Calculated properties

crystal	space group	theory	imaginary part of the interband dielectric function at 0.5 eV	imaginary part of the interband dielectric function at 0.75 eV	imaginary part of the interband dielectric function at 1 eV	imaginary part of the interband dielectric function at 1.25 eV	imaginary part of the interband dielectric function at 1.5 eV	imaginary part of the interband dielectric function at 2 eV
Tc2N	P63/mmc	DFT-r2SCAN	34	32	37	32	26	26